binary-encounter-Bethe (BEB) theory on G0W0 levels//ωB97X-D3(BJ) gives gaseous CrOF2 (name: difluorooxochromium) (remark: not checked against measurements) an electron-impact TICS at 100 eV of 7.07 Å², an electron-impact TICS at 200 eV of 6.53 Å², an electron-impact TICS at 500 eV of 4.37 Å² and an electron-impact TICS at 1000 eV of 2.80 Å². binary-encounter-Bethe (BEB) theory on G0W0 levels//ωB97X-D3(BJ) predicts that gaseous HfH4 (name: hafnium tetrahydride) (remark: not checked against measurements) has an electron-impact TICS at 100 eV of 6.40 Å², an electron-impact TICS at 200 eV of 4.82 Å², an electron-impact TICS at 500 eV of 2.73 Å² and an electron-impact TICS at 1000 eV of 1.63 Å². binary-encounter-Bethe (BEB) theory on G0W0 levels//ωB97X-D3(BJ) predicts that gaseous (SiMe2OMe)2O (name: 1,3-dimethoxytetramethyldisiloxane) (remark: not checked against measurements) has an electron-impact TICS at 100 eV of 29.1 Å², an electron-impact TICS at 200 eV of 23.3 Å², an electron-impact TICS at 500 eV of 13.7 Å² and an electron-impact TICS at 1000 eV of 8.34 Å². binary-encounter-Bethe (BEB) theory on G0W0 levels//ωB97X-D3(BJ) gives gaseous AlCl3(thf) (name: trichloro(tetrahydrofuran)aluminium) (remark: not checked against measurements) an electron-impact TICS at 100 eV of 23.8 Å², an electron-impact TICS at 200 eV of 18.7 Å², an electron-impact TICS at 500 eV of 10.8 Å² and an electron-impact TICS at 1000 eV of 6.52 Å². binary-encounter-Bethe (BEB) theory on Hartree-Fock orbitals with an ωB97M-V threshold gives gaseous CrO2(OH)(OtBu) (name: (tert-butoxo)(hydroxo)dioxochromium) (remark: not checked against measurements; its ionization threshold is unsure) an electron-impact TICS at 100 eV of 17.7 Å², an electron-impact TICS at 200 eV of 15.1 Å², an electron-impact TICS at 500 eV of 9.40 Å² and an electron-impact TICS at 1000 eV of 5.84 Å².